PbTiO₃ (Cmm2, No. 35), ε_biaxial = +1%, strain plane (110) | revPBE | calculated largest energy gap near the Fermi level 1.893 eV | calculated energy of the lowest unoccupied state relative to the highest occupied state 1.893 eV
ZnO (P4₂/mnm, No. 136), neutral oxygen monovacancy (VO), 32-site supercell | PBE0@PBE | calculated largest energy gap near the Fermi level 3.283 eV | calculated energy of the lowest unoccupied state relative to the highest occupied state 3.283 eV; vs observed: undoped ZnO (wurtzite, P63mc): band gap = 3.37 eV
Zr₃GeO₈ (I4̄2m, No. 121) | SCAN | calculated largest energy gap near the Fermi level 4.569 eV | calculated energy of the lowest unoccupied state relative to the highest occupied state 4.569 eV
ScSbO4 (I-4) | PBE0 | calculated largest energy gap near the Fermi level 6.197 eV | calculated energy of the lowest unoccupied state relative to the highest occupied state 6.197 eV